Relaxed structures from a DFT study of a Si vacancy near the interface of Al2O3 on Si(001)

They can include metastable forms and reference structures, such as a clean host or a free molecule. Learned potentials proposed many of the starting structures, and made any amorphous part.

A periodic cell (Al108H8O186Si207, charge +2), relaxed in HSE06:
509
Lattice="10.8885 10.8885 0 -10.8885 10.8885 0 0.0498 0.3116 31.9149" pbc="T T T"
O 1.418 4.228 0.099
O -6.875 7.1 0.149
O 4.013 7.098 0.135
O 1.435 15.134 0.113
Si -2.524 2.587 0.548
Si 0.216 5.293 0.54
Si -5.8 5.927 0.541
Si 5.092 5.931 0.532
Si -4.889 10.429 0.508
Si 5.999 10.427 0.504
Si 0.217 16.184 0.55
Si -2.523 13.478 0.552
Si -0.201 0.466 0.674
Si 2.542 3.183 0.721
Si -7.874 8.256 0.738
Si 3.018 8.257 0.727
Si -3.16 8.772 0.67
Si 7.73 8.773 0.665
Si -0.199 11.355 0.679
Si 2.548 14.075 0.731
Si 1.363 6.962 1.813
Si 6.787 6.983 1.846
Si -4.024 12.231 1.845
Si 6.867 12.233 1.84
Si 1.365 17.855 1.835
Si -1.346 4.175 1.887
Si -4.105 6.984 1.856
Si -1.401 9.716 1.895
Si 9.49 9.718 1.89
Si -1.342 15.061 1.893
Si 1.413 1.552 1.982
Si 4.096 4.345 1.981
Si -6.59 9.676 2.011
Si 4.298 9.678 2.003
Si 1.414 12.444 1.985
Si 4.105 15.235 2.001
Si -2.697 5.599 3.179
Si 0.032 8.325 3.183
Si -8.058 11.049 3.247
Si 2.836 11.048 3.241
Si -5.377 13.74 3.155
Si 5.52 13.725 3.168
Si -2.701 16.491 3.171
Si 0.017 19.221 3.193
Si -0.009 2.868 3.328
Si 2.705 5.672 3.307
Si -0.009 13.753 3.338
Si 2.697 16.548 3.326
Si -5.361 8.273 3.39
Si 5.531 8.275 3.378
Si -2.689 11.038 3.359
Si 8.196 11.034 3.352
Si -4.038 15.11 4.549
Si -4.031 4.232 4.567
Si 1.373 4.259 4.629
Si -1.35 6.971 4.566
Si -9.465 9.684 4.572
Si 1.413 9.684 4.557
Si -6.735 12.422 4.601
Si 4.147 12.434 4.604
Si -1.342 17.852 4.568
Si -1.333 1.512 4.681
Si -6.792 6.962 4.684
Si 4.097 6.967 4.678
Si -4.015 9.649 4.709
Si 6.873 9.65 4.708
Si -1.334 12.398 4.696
Si 1.371 15.139 4.652
Si 5.494 5.574 5.946
Si 0.035 0.143 5.987
Si -2.684 2.873 6.016
Si 2.776 2.923 5.964
Si -5.406 5.56 5.966
Si 0.051 5.636 5.977
Si -8.153 8.337 6
Si -2.644 8.294 6.024
Si 8.233 8.287 6.013
Si 2.75 8.355 5.981
Si 0.067 11.022 5.969
Si -5.401 11.059 5.998
Si 5.48 11.053 5.988
Si -2.704 13.79 5.989
Si 2.759 13.766 5.972
Si 0.009 16.507 5.978
Si 4.15 4.239 7.327
Si -1.373 4.338 7.303
Si -4.044 6.926 7.323
Si 6.845 6.925 7.338
Si 1.398 6.998 7.343
Si -6.777 9.689 7.331
Si -1.284 9.68 7.344
Si 4.107 9.698 7.348
Si -9.376 12.327 7.263
Si 1.406 12.393 7.335
Si -1.335 15.139 7.345
Si 4.117 15.117 7.329
Si 1.389 17.849 7.346
Si -1.282 20.538 7.35
Si -4.04 12.415 7.359
Si 6.822 12.419 7.363
Si 2.756 5.583 8.651
Si -5.406 8.309 8.704
Si 0.049 8.34 8.717
Si 5.473 8.305 8.674
Si -2.655 11.041 8.694
Si 2.745 11.035 8.714
Si 8.226 11.035 8.657
Si -5.409 13.775 8.703
Si 0.028 13.754 8.689
Si 5.454 13.775 8.708
Si -2.686 16.48 8.717
Si 2.769 16.48 8.689
Si 0.049 19.2 8.722
Si -2.682 5.601 8.764
Si -8.131 11.031 8.757
Si 1.375 4.218 9.986
Si -4.02 9.673 10.038
Si -6.752 12.403 10.047
Si 4.105 12.401 10.044
Si 1.397 15.117 10.031
Si -4.07 4.232 10.069
Si -6.759 6.938 10.066
Si 4.121 6.934 10.07
Si -1.328 7.011 10.064
Si -9.495 9.651 10.096
Si 1.389 9.685 10.097
Si 6.857 9.661 10.058
Si -1.319 12.399 10.088
Si -4.042 15.117 10.069
Si -1.328 17.861 10.058
Si 9.447 12.27 10.226
Si 0.012 5.586 11.337
Si 2.7 2.821 11.354
Si -8.121 8.286 11.433
Si 2.751 8.29 11.413
Si 8.207 8.311 11.44
Si -5.363 11.06 11.375
Si 5.509 11.065 11.363
Si -2.715 13.746 11.44
Si 2.734 13.739 11.395
Si -5.365 16.494 11.433
Si 0.043 16.496 11.373
Si -2.734 2.897 11.458
Si -5.365 5.619 11.454
Si -2.688 8.334 11.456
Si -10.822 11.007 11.498
Si 0.024 11.033 11.48
Si -1.348 4.295 12.723
Si -6.704 9.683 12.675
Si 4.177 9.676 12.67
Si -6.76 15.068 12.666
Si 4.152 15.066 12.695
Si -1.352 15.176 12.703
Si 1.402 1.521 12.833
Si 1.38 6.912 12.759
Si -4.061 12.375 12.834
Si 1.398 12.408 12.816
Si 6.814 12.355 12.841
Si 1.379 17.815 12.783
Si -3.991 6.966 12.859
Si -1.371 9.691 12.856
Si 9.499 9.671 12.86
Si -3.998 17.845 12.854
Si 2.808 5.507 14.004
Si 2.818 16.403 14.018
Si -0.057 2.937 14.07
Si -0.02 8.262 14.149
Si -5.366 8.421 14.112
Si 5.52 8.417 14.102
Si -8.025 10.986 14.067
Si 2.856 10.988 14.056
Si -5.461 13.749 14.149
Si -0.056 13.829 14.059
Si -2.618 5.575 14.233
Si 5.441 13.761 14.172
Si -2.616 16.452 14.221
Si -0.006 19.158 14.166
Si -2.746 11.04 14.28
Si 8.145 11.036 14.279
Si -6.738 6.963 15.264
Si 4.145 6.958 15.252
Si 1.442 9.655 15.343
Si 1.436 4.182 15.367
Si -9.448 9.667 15.36
Si 1.435 15.069 15.362
Si -1.399 1.651 15.523
Si -1.397 12.544 15.519
Si -4.067 15.078 15.512
Si 6.835 15.081 15.53
Si -6.792 12.365 15.556
Si 4.096 12.358 15.551
Si -1.289 6.94 15.68
Si -4.124 9.688 15.715
Si 6.759 9.682 15.712
Si -1.296 17.824 15.675
Si 0.454 0.592 16.404
Si 0.454 11.473 16.392
Si -5.191 5.901 16.645
Si 5.691 5.894 16.637
Si 2.671 8.127 16.611
Si -8.74 13.163 16.57
Si 2.146 13.16 16.561
Si 2.673 19.019 16.617
Si 0.514 5.798 16.763
Si 0.517 16.687 16.76
Si -2.913 8.107 17.023
Si -2.944 13.612 17.039
Si 7.949 13.613 17.048
Si -2.917 18.988 17.021
O 1.563 7.014 17.131
Si -5.294 11.323 17.095
Si 5.593 11.325 17.094
O 1.562 17.906 17.131
O -4.032 6.912 17.262
O -4.042 17.799 17.255
O -3.924 12.269 17.498
O 6.966 12.269 17.498
H 0.13 0.288 17.824
H 4.918 5.338 17.762
O -7.3 8.709 17.796
O 3.59 8.703 17.787
H 0.141 11.164 17.814
H 4.928 16.228 17.77
O 2.181 2.348 18.224
O 0.434 5.038 18.206
O 2.176 13.233 18.217
O 0.436 15.929 18.204
O -2.364 8.757 18.382
O 8.517 8.754 18.381
O -2.605 3.35 18.467
O -2.617 14.247 18.456
O -5.697 11.265 18.72
O 5.193 11.265 18.719
Al 1.059 3.624 19.258
O -9.405 10.032 19.277
O 1.488 10.03 19.277
Al -9.275 11.738 19.3
Al 1.613 11.738 19.294
Al 1.058 14.512 19.254
Al 3.734 8.259 19.45
Al -3.862 11.772 19.414
Al 7.027 11.771 19.415
Al -7.153 8.258 19.455
O 2.496 4.663 19.604
O -5.454 7.605 19.605
O 5.433 7.606 19.603
O -2.106 11.494 19.6
O 8.783 11.492 19.6
O 2.495 15.549 19.603
O 0.342 2.046 19.677
O 0.341 12.933 19.675
Al 1.161 6.042 19.767
O -5.486 15.591 19.822
O 5.401 15.591 19.824
Al 1.16 16.93 19.765
O -2.972 5.608 19.861
Al -2.242 9.629 19.93
Al 8.645 9.627 19.93
O -2.973 16.499 19.859
O 2.246 7.472 19.988
O 2.245 18.359 19.989
Al -4.633 6.146 20.055
O -0.197 7.198 20.097
Al -3.253 14.662 20.146
Al -4.634 17.036 20.053
O -0.198 18.087 20.095
Al -3.249 3.772 20.151
O -3.982 10.157 20.297
O 6.906 10.156 20.298
O -4.308 13.185 20.306
O 6.581 13.185 20.306
Al 0.856 8.778 20.354
Al -6.442 11.094 20.414
Al 4.444 11.095 20.412
Al 0.855 19.666 20.354
O -7.986 11.939 20.504
O 2.902 11.941 20.5
Al -1.056 1.592 20.63
Al 3.901 4.423 20.587
O 0.275 4.669 20.577
Al -1.056 12.482 20.629
Al 3.9 15.31 20.587
O 0.273 15.557 20.573
Al -1.768 6.626 20.706
O -6.598 9.399 20.687
O 4.288 9.4 20.683
Al -1.768 17.514 20.704
O -0.719 9.621 20.803
O -0.72 20.508 20.804
Al -4.859 8.71 20.968
Al 6.027 8.71 20.967
O -2.809 8.105 21.08
O -2.809 18.992 21.079
O -1.818 3.122 21.155
O -1.821 14.012 21.151
O -6.749 13.916 21.633
O 4.14 13.916 21.633
O -4.774 6.613 21.794
O 6.112 6.614 21.792
O -5.65 11.616 21.915
O 5.238 11.616 21.913
O -0.267 0.92 22.036
O 3.412 5.49 22.015
O -0.268 11.81 22.036
O -3.954 14.942 22.049
O 3.413 16.379 22.015
O 1.378 9.197 22.109
Al -8.067 12.787 22.061
Al 2.82 12.788 22.059
Al -5.03 13.384 22.063
Al 5.858 13.384 22.063
O 6.936 14.941 22.05
Al -0.445 15.324 22.148
O 1.378 20.084 22.109
Al -0.446 4.434 22.15
O -1.8 5.684 22.23
O -1.8 16.573 22.229
O 1.542 3.11 22.386
O 1.541 14 22.384
Al -0.242 10.027 22.516
Al -0.242 20.914 22.516
O -4.664 9.136 22.731
O 6.222 9.136 22.73
Al 4.661 6.462 22.758
Al 4.662 17.35 22.759
Al -2.68 8.441 22.886
Al 8.209 8.44 22.886
Al -4.215 10.928 22.91
Al 6.672 10.927 22.909
O -3.519 12.556 22.902
O 7.368 12.555 22.903
Al -2.557 3.115 22.965
Al 2.18 4.639 22.987
Al -2.557 14.005 22.962
Al 2.18 15.528 22.987
Al -3.658 5.57 23.1
O 0.726 5.599 23.054
Al -3.658 16.459 23.099
O 0.726 16.489 23.052
O -0.89 8.298 23.179
O -0.89 19.186 23.179
O -6.898 7.962 23.257
O 3.989 7.963 23.257
O -2.534 10.213 23.251
O 8.353 10.212 23.251
O -8.712 11.764 23.321
O 2.175 11.765 23.319
O -0.811 3.158 23.432
Al -8.456 8.76 23.406
Al 2.431 8.76 23.406
O -0.811 14.048 23.428
Al 0.436 1.795 23.504
Al 0.435 12.685 23.503
Al 0.023 6.988 23.945
Al 0.023 17.877 23.945
O -3.228 7.145 23.956
O -5.59 13.618 23.967
O 5.298 13.617 23.968
O -5.392 16.451 23.986
O 5.496 16.45 23.987
O -3.228 18.034 23.956
O -0.136 10.817 24.24
O -0.137 21.705 24.239
O -2.918 4.347 24.303
Al -5.902 9.173 24.275
Al 4.985 9.173 24.274
O -2.918 15.236 24.302
O 2.994 4.148 24.452
O -5.152 10.822 24.492
O 5.734 10.822 24.491
O 2.993 15.036 24.452
O 1.473 7.833 24.573
O 1.474 18.721 24.572
O -7.683 9.746 24.718
O 3.204 9.747 24.718
Al -6.125 15.089 24.709
Al 4.762 15.089 24.71
Al -1.748 10.472 24.836
Al 9.14 10.472 24.835
Al -8.734 11.32 25.076
Al 2.152 11.321 25.075
Al -5.798 12.307 25.086
Al 5.088 12.307 25.086
O 1.056 2.046 25.287
O 1.054 12.936 25.285
O -0.611 6.146 25.358
O -0.611 17.033 25.357
Al -2.004 5.064 25.588
Al -3.482 7.679 25.645
Al 7.407 7.679 25.644
O -5.17 8.291 25.645
O 5.719 8.291 25.644
Al -2.003 15.952 25.587
O -2.32 9.036 25.697
O 8.568 9.036 25.697
O -7.43 12.449 25.67
O 3.455 12.45 25.671
Al 2.345 3.128 25.845
Al 2.343 14.017 25.846
Al 2.014 8.437 26.193
O -2.337 11.472 26.193
O 8.551 11.474 26.19
Al 2.014 19.324 26.193
O -3.149 6.101 26.441
O -9.435 10.219 26.438
O 1.452 10.221 26.438
O -3.146 16.99 26.441
O -6.365 15.232 26.485
O 4.522 15.231 26.486
O 1.865 4.873 26.632
O -5.005 12.891 26.568
O 5.881 12.89 26.568
O 1.864 15.762 26.631
O -1.01 4.226 26.811
O 3.483 7.433 26.752
O -1.011 15.114 26.812
O 3.483 18.321 26.754
Al 0.285 5.75 26.923
Al 0.285 16.636 26.923
Al 3.431 5.703 27.061
Al 3.43 16.59 27.062
O 0.813 7.521 27.184
Al -3.526 12.248 27.188
Al 7.361 12.248 27.185
O 0.812 18.408 27.183
Al -5.683 8.114 27.42
Al 5.207 8.114 27.419
Al -2.647 9.755 27.353
Al 8.241 9.755 27.353
O -3.63 8.289 27.669
O 7.26 8.289 27.669
Al -10.463 10.864 27.739
Al 0.424 10.866 27.738
O -8.101 13.752 27.707
Al -6.134 13.753 27.686
O 2.784 13.752 27.709
Al 4.753 13.753 27.687
O -0.937 9.73 27.948
O -0.936 20.618 27.947
Al -1.211 2.982 27.99
Al -1.211 13.874 27.994
Al -3.259 6.592 28.164
O -3.82 10.882 28.232
O 7.068 10.882 28.23
O -2.917 13.532 28.177
O 7.971 13.532 28.174
Al -3.257 17.48 28.165
O -0.255 1.529 28.322
O -5.217 6.543 28.263
O 5.672 6.542 28.26
O -0.255 12.419 28.324
O -6.185 9.418 28.395
O 4.703 9.419 28.393
O -1.445 6.9 28.541
Al -0.236 8.141 28.479
O -1.445 17.79 28.546
Al -0.235 19.029 28.478
O 0.511 5.238 28.689
O 0.51 16.125 28.689
Al 1.919 4.207 28.755
O 3.342 5.272 28.832
O -6.432 12.242 28.797
O 4.455 12.241 28.797
Al 1.918 15.094 28.76
O 3.342 16.161 28.834
O -9.08 10.958 28.941
O 1.805 10.958 28.941
Al -8.16 12.439 28.945
Al 2.726 12.438 28.948
O -5.263 14.667 28.964
O 5.624 14.667 28.965
Al -5.417 10.747 29.131
Al 5.471 10.747 29.129
O -2.915 5.228 29.29
O -2.912 16.116 29.292
Al 5.019 5.4 29.412
Al 5.018 16.288 29.416
Al -3.579 14.527 29.532
Al 7.309 14.526 29.528
Al -1.067 5.416 29.617
Al -1.065 16.306 29.622
O -0.986 3.511 29.681
O -0.985 14.4 29.686
O 1.666 2.729 29.845
O 0.56 8.608 29.884
O 1.666 13.617 29.851
O 0.565 19.499 29.881
Al -0.001 2.095 30.146
Al -0.002 12.982 30.15
Al -9.483 9.961 30.378
Al 1.401 9.961 30.377
O -5.179 10.9 30.858
O 5.714 10.904 30.854
O -10.48 11.356 31.037
O 0.406 11.354 31.039
O -5.376 16.463 31.038
O 5.507 16.464 31.044
O -0.609 6.002 31.183
H -2.685 8.694 31.21
H 8.213 8.706 31.204
O -3.355 14.064 31.167
O 7.535 14.066 31.163
O -0.598 16.893 31.186
O -8.302 9.624 31.543
O 2.591 9.626 31.532
H -7.509 13.738 31.554
H 3.39 13.758 31.558
O -1.104 2.007 31.904
O -1.107 12.892 31.907
